DFT results

[PET-MAD-S 1.6 (machine-learned potential)] AuCuAl₂O₄ (P-6m2, #187), at 9 gigapascals: mean atomic volume = 10.1 Å3/atom
[MACE-MPA-0 (machine-learned potential)] GeSiCSn (R3m, #160), uniaxial strain ε = +1% along [0001]: mean atomic volume = 18.9 Å3/atom